DFT results

compound & space group & system & functional & result \\
\hline
Zn9Se8Cl2 & P42/nmc & - & r2SCAN+rVV10 & shear modulus 24 GPa; Young modulus 62 GPa \\
Ta3Ru & Immm & - & r2SCAN & density 15.94 g cm⁻³; energy above the convex hull of competing phases 29 meV/atom; cohesion energy 7.83 eV per atom; Fermi-level density of states 0.46 per eV per atom \\
Ni$_{3}$CoTe$_{8}$(01-12) surface & No. 166 & spin polarization neglected & r2SCAN & surface energy 0.42 J/m^2 \\
AgBe2AlO4 & R-3m, no. 166 & - & r2SCAN, without spin-orbit coupling, over all directions & electron band mass 1.40 m0 \\
CdIn2Zr2S8 & Imm2 & interstitial Cu & r2SCAN+rVV10 & volume occupied by a single inserted Cu atom -1.1 Å³; change in total magnetic moment of the cell on adding one Cu atom 0.00 μB \\
inverse spinel MgAl$_{2}$O$_{4}$ & No. 91 & - & HSE06 & calculated energy gap 7.06 eV \\
NiTiTeO6 & P-31c, no. 163 & - & r2SCAN+U & net magnetization 0.00 Bohr magnetons per atom \\
CoGa$_{5}$O$_{9}$(0001) surface & No. 147 & - & r2SCAN & energy of adsorption of NH$_{3}$ at a metal or metalloid ion site -1.39 eV \\